Computed values

Task: estimate the HSE06 hybrid DFT result for rhombohedral Ca3MgO8 (R-3).
Answer: mixing energy relative to MgO2 and CaO2 in the Pa-3 structure 26.77 meV atom⁻¹